1. BiAg4Mg5 [P4/mmm]: r²SCAN ε_1 at 633 nm -26, imaginary part of the relative permittivity at 633 nm 17
2. TiZrHf2N [P4/mmm]: r²SCAN ε_1 at 633 nm -1.2, imaginary part of the relative permittivity at 633 nm 16
3. Nb4TaSr2O9 [P4/mmm]: r²SCAN ε_1 at 633 nm 4.0, imaginary part of the relative permittivity at 633 nm 7.4
4. In2Ag15La2 [R-3m]: r²SCAN ε_1 at 633 nm -12, imaginary part of the relative permittivity at 633 nm 11
5. Ir2TaIn [P4/mmm]: r²SCAN ε_1 at 633 nm 4.7, imaginary part of the relative permittivity at 633 nm 29
6. Y8SiSe3S3 [R-3m]: r²SCAN ε_1 at 633 nm -1.7, imaginary part of the relative permittivity at 633 nm 6.3
7. AgMg2Li [Fm-3m]: r²SCAN ε_1 at 633 nm -8.4, imaginary part of the relative permittivity at 633 nm 2.1
8. Zr4SbN2S [P-6m2]: r²SCAN ε_1 at 633 nm -6.3, imaginary part of the relative permittivity at 633 nm 22